Simulation summary

hybrid DFT (HSE06) predicts that GaAlNBi [Pmn21] has a density of states within about 0.2 eV of the Fermi level of 0.253 states/eV per atom. MACE-MPA-0 (machine-learned potential) gives CoIr2Ge4 [C2/m] an energy of formation of -0.2 eV/atom. PET-MAD-S 1.6+D3(BJ) (machine-learned potential) gives Sr4TeSe3 [I4/mmm] a volume of 32 Å³/atom. Stillinger-Weber (force field) predicts that CdHg3S4 [R3m] (+2.4% uniaxial strain along [11-20]) has a volume of 25 Å³/atom. MACE-MPA-0 (machine-learned potential) predicts that BaHgBi [P63/mmc] has a shear modulus (Hill average) of 4.41 GPa, a Young's modulus (Hill average) of 12.50 GPa, an elastic constant C11 of 34.43 GPa, an elastic constant C12 of 32.08 GPa, an elastic constant C13 of 18.33 GPa and an elastic constant C33 of 28.97 GPa. PBEsol+SOC gives CoNi7B4 [Cmm2] a theoretical band gap of 0.0 eV. MACE-MPA-0 (machine-learned potential) gives KNa2PO4 [I-42m] an energy of formation of -2.3 eV/atom. PET-OMat-S (machine-learned potential) gives ScBN2 [P3m1] an energy of formation of -0.7 eV/atom.